Simulation summary

1. Sc<sub>2</sub>AuGa<sub>3</sub> (space group P3m1, #156): LAK density of states within about 0.2 eV of the Fermi level 0.227 states/eV per atom
2. Cu<sub>3</sub>Co<sub>4</sub>Ag (space group Cm, #8), in the Ir<sub>3</sub>Co<sub>4</sub>Ag lattice: DFT (PBEsol) density of states within about 0.2 eV of the Fermi level 0.803 states/eV per atom, spin polarisation near the Fermi level -55.79 %, largest spin moment on one atom 1.752 μB
3. Ta<sub>3</sub>Pd (space group Pm-3n, #223): r2SCAN meta-GGA density of states within about 0.2 eV of the Fermi level 0.993 states/eV per atom, shear modulus (Hill average) 96.41 GPa, Young's modulus (Hill average) 252.2 GPa, elastic constant C11 424.4 GPa, elastic constant C12 116.6 GPa, elastic constant C44 69.82 GPa
4. Cr<sub>3</sub>Ge (space group Fm-3m, #225): HSE06 hybrid DFT density of states within about 0.2 eV of the Fermi level 0.418 states/eV per atom, spin polarisation near the Fermi level -98.50 %, largest spin moment on one atom 3.171 μB
5. La<sub>3</sub>CuN<sub>3</sub> (space group P4/mmm, #123): HSE06 hybrid DFT density of states within about 0.2 eV of the Fermi level 0.179 states/eV per atom, shear modulus (Hill average) 66.35 GPa, Young's modulus (Hill average) 168.4 GPa, elastic constant C11 208.6 GPa, elastic constant C12 79.02 GPa, elastic constant C13 63.25 GPa
6. Ru<sub>2</sub>NiPtSi<sub>2</sub> (space group P4/mmm, #123): DFT (PBEsol) density of states within about 0.2 eV of the Fermi level 0.823 states/eV per atom, shear modulus (Hill average) 101.7 GPa, Young's modulus (Hill average) 268.1 GPa, elastic constant C11 356.6 GPa, elastic constant C12 176.8 GPa, elastic constant C13 191.6 GPa
7. LaB<sub>4</sub>C<sub>4</sub> (space group P-6m2, #187), (0001)-plane biaxial strain: -1.2%: MS1 density of states within about 0.2 eV of the Fermi level 0.403 states/eV per atom, energy relative to the unstrained cell 6.812 meV/atom, mean in-plane stress, positive in tension -6.995 GPa
8. A15 V<sub>3</sub>Pt, (001)-plane biaxial strain: -2%: DFT-LDA density of states within about 0.2 eV of the Fermi level 1.391 states/eV per atom
9. MoSn<sub>2</sub>S<sub>4</sub>Se<sub>2</sub> (space group P-3m1, #164): MS1 density of states within about 0.2 eV of the Fermi level 0.254 states/eV per atom
10. Mg<sub>2</sub>Sc<sub>6</sub>O (space group Fm-3m, #225), biaxially strained by -3.6% in the (001) plane, cell otherwise fixed: BEEF-vdW density of states within about 0.2 eV of the Fermi level 1.057 states/eV per atom, energy relative to the unstrained cell 26.85 meV/atom, mean in-plane stress, positive in tension -6.135 GPa
11. CuO (space group P4<sub>2</sub>/mmc, #131): DFT (PBEsol) density of states within about 0.2 eV of the Fermi level 0.545 states/eV per atom, mean Fermi velocity 3.060 10⁵ m/s
12. TiAgPtAl (space group I-4m2, #119): DFT (PBEsol) density of states within about 0.2 eV of the Fermi level 0.438 states/eV per atom, mean Fermi velocity 2.809 10⁵ m/s, shear modulus (Hill average) 33.30 GPa, Young's modulus (Hill average) 93.78 GPa, Poisson's ratio (Hill average) 0.408
13. V<sub>5</sub>Ir (space group Cmmm, #65), biaxially strained by +3% in the (100) plane, cell otherwise fixed: r2SCAN meta-GGA density of states within about 0.2 eV of the Fermi level 0.854 states/eV per atom, mean in-plane stress, positive in tension 13.22 GPa
14. Ir5Pd (space group P4/mmm): HSE06 hybrid DFT density of states within about 0.2 eV of the Fermi level 0.776 states/eV per atom, shear modulus (Hill average) 196.0 GPa, Young's modulus (Hill average) 494.8 GPa, elastic constant C11 643.4 GPa, elastic constant C12 185.6 GPa, elastic constant C13 239.1 GPa
15. marcasite-type NiSe<sub>2</sub>: optB88-vdW density of states within about 0.2 eV of the Fermi level 0.609 states/eV per atom
16. Cr3Fe3Ge2 (space group R32): PBEsol+SOC density of states within about 0.2 eV of the Fermi level 1.188 states/eV per atom, largest spin moment on one atom 0.959 μB, largest orbital moment on one atom, in size 0.023 μB
17. MnFeB8 (space group P2/m): HSE06 hybrid DFT density of states within about 0.2 eV of the Fermi level 0.095 states/eV per atom, spin polarisation near the Fermi level -41.20 %, largest spin moment on one atom 0.857 μB
18. Ti2MnIr2NiAl2 (space group P-4m2): PBEsol+SOC density of states within about 0.2 eV of the Fermi level 0.438 states/eV per atom
19. Ta<sub>5</sub>Cr<sub>2</sub> (space group R-3m, #166): DFT-LDA density of states within about 0.2 eV of the Fermi level 1.080 states/eV per atom
20. ZrRhPdCu (space group Pmmm, #47): DFT (PBEsol) density of states within about 0.2 eV of the Fermi level 0.204 states/eV per atom, mean Fermi velocity 4.060 10⁵ m/s, shear modulus (Hill average) 87.56 GPa, Young's modulus (Hill average) 228.2 GPa, Poisson's ratio (Hill average) 0.303, longitudinal speed of sound in a polycrystal 5.506 km/s
21. Sc2In2C (space group R-3m): r2SCAN meta-GGA density of states within about 0.2 eV of the Fermi level 0.451 states/eV per atom
22. TaO<sub>2</sub> (space group Fm-3m, #225): DFT (PBEsol) density of states within about 0.2 eV of the Fermi level 1.399 states/eV per atom, mean Fermi velocity 1.882 10⁵ m/s, energy relative to the rutile structure 255.2 meV/atom
23. TiMoMn<sub>4</sub> (space group F-43m, #216), (001)-plane biaxial strain: +1.6%: DFT-LDA (remark: doubtful: the average over energy may be far from the value at the Fermi level itself, and can even change the other way) density of states within about 0.2 eV of the Fermi level 1.623 states/eV per atom
24. WRu<sub>3</sub>NiSi<sub>5</sub> (space group P4mm, #99): OFR2 density of states within about 0.2 eV of the Fermi level 0.451 states/eV per atom